First-principles data

Formula, Space group, Case, Theory, Remark, Electron band mass [m_e]
Be2AlGaSi2As6, P1, -, DFT (r2SCAN), -, 0.38
BaTa2As2O11, R-3m, "+1.5% shear, axes [1-100] and [11-20]", DFT (PBEsol), -, 0.61
GaBP2, P-4m2, -, optB88-vdW, -, 0.26
YCuF6, R-3m, -, DFT (r2SCAN), doubtful, 1.11
La2Te3, Fddd, -, DFT (r2SCAN), -, 0.43
CaBeSbH, P3m1, -, DFT (PBEsol), -, 0.51
YLuSi2O7, C2, -, DFT (PBEsol), -, 0.48
Ga2Al2SbAs3, P3m1, -, DFT (r2SCAN), -, 0.13